{"compound": "RbS3", "space_group": "P-1, No. 2", "method": "r²SCAN+rVV10 shifted to the HSE06 gap", "direct absorption coefficient at 589 nm [per μm]": 26}
{"compound": "BaSe3", "space_group": "P21212, No. 18", "method": "r²SCAN+rVV10 shifted to the HSE06 gap", "direct absorption coefficient at 589 nm [per μm]": 28}
{"compound": "CuMgBr4", "space_group": "C2/m, No. 12", "method": "r²SCAN+rVV10 shifted to the HSE06 gap", "direct absorption coefficient at 589 nm [per μm]": 9.0}
{"compound": "TiVCl6", "space_group": "P-31m, No. 162", "method": "r²SCAN+U+rVV10 shifted to the HSE06 gap", "direct absorption coefficient at 589 nm [per μm]": 16}